DFT results

Formula  Space group  Functional  Remark  Result
Ga1 P1 Se3 Te1  P1  r2SCAN+rVV10  -  electron density of states mass 0.61 m_e; effective density of conduction states at 300 K 1.2e+19 per cm³; distance to the next conduction band 1.06 eV; hole mass 0.67 m_e; hole density of states mass 0.74 m_e; effective density of valence states at 300 K 1.6e+19 per cm³
cerium chromium sulfide (Ce5Cr2S12)  C2/m  r²SCAN  -  volume 23.4 Å³/atom
RuOF3  P212121  r²SCAN  -  mean Bader basin volume (Ru) 9.6 Å³; mean Bader basin volume (O) 12.2 Å³; mean Bader basin volume (F) 12.8 Å³
copper gold silicide (Cu5Au2Si)  I4/mmm  r²SCAN  metallic, and in good metals electrons carry most of the heat  bulk over shear modulus 4.62; longitudinal sound speed 4.20 km/s; transverse sound speed 1.72 km/s; mean sound speed 1.95 km/s; Debye temperature 246 K; minimum lattice thermal conductivity 0.76 W/(m K)